First-principles data

NaH3SeO5 in Cc; MACE-MPA-0 (machine-learned potential); shear modulus (VRH average): 11.23 GPa; Hill-averaged Young's modulus: 29.02 GPa; max. Γ phonon freq. (computed cell): 3436 1/cm; Hill-averaged Poisson ratio: 0.292; longitudinal wave speed cL in a polycrystal: 3.944 km/s; vt (polycrystal): 2.138 km/s
Ni₄CoSi₁₀ in No. 71; DFT (r2SCAN); E_f: -0.39 eV atom⁻¹
Si₄GeC₃ in No. 156; DFT (r2SCAN); electronic density of states near the Fermi level (within about 0.4 eV): 0.191 states/eV per atom
(11-20)-oriented Zn₂SeTe surface in No. 160, 8.3 Å thick layer; hybrid DFT (HSE06); IP: 5.97 eV
(010)-oriented AlGa₂N₃ surface in No. 44, 14.3 Å thick layer; DFT (PBE); IP: 5.84 eV
SnZrSr₂O₆ in No. 87; MACE-MPA-0 (machine-learned potential); average volume per atom: 14.0 Å³/atom
(100)-oriented PtIrGeSi surface in No. 31, 3.6 Å thick layer; optB88-vdW; workfunction: 4.92 eV
Al4As3Sb in Cm, (010) surface, 6.2 Å film; DFT (PBEsol); surface formation energy: 0.77 J m⁻²